Simulation summary

According to r²SCAN, the (010) facet of HfO₄Si (Cmmm) (slab thickness = 13.1 Å) has an electron affinity of 5.30 eV.
Experimentally, GaP (F-43m) has an electron affinity of 4 eV (300 K). At the PBE+D3 level, the (10-10) surface of wurtzite GaP (P63mc) (6.6 Å film) shows an electron affinity of 3.65 eV.
At the rVV10 level, a sheet of 2H-WTe2 (P63/mmc) (1 layer) shows an electron affinity of 3.80 eV.
At the MS2 level, a nanosheet of ordered CrCl₁.₅Br₁.₅ (R3) (1-layer slab) (remark: doubtful) shows an electron affinity of 4.25 eV.
According to DFT-LDA, a nanosheet of ordered Hf₀.₅Zr₀.₅S₂ (C2/m) (2-layer-thick film) has an electron affinity of 5.49 eV.
According to PBE+D3(BJ), a nanosheet of ordered In₀.₅Ga₀.₅S₀.₅Se₀.₅ (P3m1) (2-layer-thick film) has an electron affinity of 4.66 eV.
At the GGA-PBE level, the (112̄0) facet of CaGaGeH (P3m1) (slab thickness = 6.2 Å) shows an electron affinity of 3.67 eV.
At the DFT-LDA level, the (112̄0) facet of ordered Mg₀.₅Zn₀.₅O (P3m1) (slab thickness = 4.9 Å) shows an electron affinity of 3.84 eV.
At the GGA-PBEsol level, the (110) facet of zinc-blende CTi (F4̄3m) (slab thickness = 6.7 Å) shows an electron affinity of 3.48 eV.
According to GGA-PBEsol, the (100) surface of Ga2AlP2As (I-4m2) (5.9 Å film) has an electron affinity of 5.09 eV.
At the GGA-PBE level, the (001) facet of orthorhombic LaO₃Sc (Pnma) (slab thickness = 5.6 Å) shows an electron affinity of 2.07 eV.
According to DFT-LDA, a nanosheet of alpha-OPb (P4/nmm) (1-layer slab) has an electron affinity of 2.33 eV.